First-principles data

formula & space group & case & theory & remark & calculated bandgap [eV] \\
\hline
Tl2HgSiTe4 & I-42m & - & HSE06 & - & 0.69 \\
monoclinic La2 O12 W3 & C2/c, No. 15 & - & B1WC & - & 5.15 \\
monoclinic Ag1 Ca1 Sr1 & C2/m, No. 12 & (0 1 0)-oriented surface, d_slab = 8.7 Å & HSE06 & - & 0.00 \\
rhombohedral Pt6 Si1 Y2 & R-3m, No. 166 & (0001)-oriented surface, d_slab = 11.5 Å & HSE06 & - & 0.00 \\
monoclinic N3 Nb1 Sr2 & C2/c, No. 15 & (0 0 1)-oriented surface, d_slab = 6.2 Å & sX-LDA & - & 2.01 \\
Rb2AgCl7 & C2/m & (010) surface, 13.7 Å film & HSE06 & - & 1.73 \\
orthorhombic Ir1 La2 O7 Y1 & Ama2, No. 40 & - & r²SCAN & - & 0.00 \\
triclinic ordered P2Se2.75S0.25 & P1, No. 1 & - & HSE06+D3 & - & 2.81 \\
tetragonal Ag1 In2 Sc3 & P4/mmm, No. 123 & (1 1 0)-oriented surface, d_slab = 9.5 Å & r²SCAN+SOC & - & 0.00 \\
Ir4 Ni1 Rh4 & - & (110) surface slab, ~11 Å thick, indexed on the ordered crystal's axes & GGA-PBEsol & - & 0.00 \\
cubic Cl6 Cs2 Th1 & Fm-3m, No. 225 & (1 1 1)-oriented surface, d_slab = 18.5 Å & HSEsol & - & 6.54 \\
CrMnO2F2 & Cmmm & - & HSE06 & doubtful & 1.48 \\
tetragonal Cr3 Si4 & I4/mmm, No. 139 & (1 1 0)-oriented surface, d_slab = 6.4 Å & mBEEF & - & 0.00 \\
orthorhombic Au6 Ca3 Ge4 Si2 & Fmm2, No. 42 & - & r²SCAN & - & 0.00 \\
tetragonal Hf1 Pd4 Zn5 & P4/mmm, No. 123 & (1 1 0)-oriented surface, d_slab = 8.7 Å & HSE12 & - & 0.00 \\
orthorhombic ordered Ba0.5Ca1.5Ge & Pmc21, No. 26 & (1 1 0)-oriented surface, d_slab = 8.6 Å & LDA & doubtful: the gap is so narrow that the bands may be crossed or inverted & 0.11 \\
Sc5Bi3O4S8 & Imm2 & - & rev-vdW-DF2 & - & 0.00 \\
orthorhombic Ca1 Pb1 S2 Sn2 Te2 & Imma, No. 74 & - & HSE06 & - & 0.41 \\
tetragonal In1 Sc2 Zr1 & I4/mmm, No. 139 & (1 0 0)-oriented surface, d_slab = 13.1 Å & HSE06 & - & 0.00 \\
rhombohedral Ac1 Cs1 S2 & R-3m, No. 166 & (11-20)-oriented surface, d_slab = 6.6 Å & HSE06 & - & 2.55 \\
monoclinic Au1 Sb1 Se3 Sr1 & P21/m, No. 11 & (0 1 0)-oriented surface, d_slab = 6.0 Å & HISS & - & 1.57 \\
trigonal ordered Cd0.25Zn0.75Se0.75Te0.25 & P3m1, No. 156 & (11-20)-oriented surface, d_slab = 4.1 Å & HSE06 & - & 3.48 \\
monoclinic C6 Ta5 W1 & C2/m, No. 12 & (1 1 0)-oriented surface, d_slab = 8.9 Å & HSE06 & - & 0.00 \\
tetragonal Mg1 Rh2 Zn2 & P4/mbm, No. 127 & (1 0 0)-oriented surface, d_slab = 6.9 Å & LDA & - & 0.00 \\
tetragonal As1 B1 Si2 & I-42d, No. 122 & (1 1 0)-oriented surface, d_slab = 9.0 Å & LAK & - & 0.00 \\
Hf3SSe5 & Cm & - & r²SCAN+D3(BJ) & - & 0.91 \\
Sb2 Sr2 Te1 & - & (101) surface slab, ~12 Å thick, indexed on the ordered crystal's axes & HSE06 & doubtful & 0.41 \\
tetragonal Al2 Ca3 O6 & I4/mmm, No. 139 & (1 0 1)-oriented surface, d_slab = 7.2 Å & HSE06 & - & 4.28 \\
AuAsO4 & I-4 & - & DD-RSH-CAM & - & 5.02 \\
tetragonal ordered In0.5Al0.5S & I4/mcm, No. 140 & (1 0 0)-oriented surface, d_slab = 7.8 Å & HSE06 & - & 0.50 \\
trigonal Nb2 Ru3 Ti1 & P-3m1, No. 164 & (11-20)-oriented surface, d_slab = 8.8 Å & HSE12 & - & 0.00 \\
monoclinic F6 K3 Sc1 & C2/m, No. 12 & - & HSE06 & - & 8.67 \\